Calculated properties

According to r2SCAN+D4, B4S6Cl4 (P1) has an energy of formation of -0.68 eV per atom.
According to r2SCAN+rVV10, monoclinic TcO(SeO$_{3}$) (P2$_{1}$/m, #11) has a calculated band gap of 0.90 eV.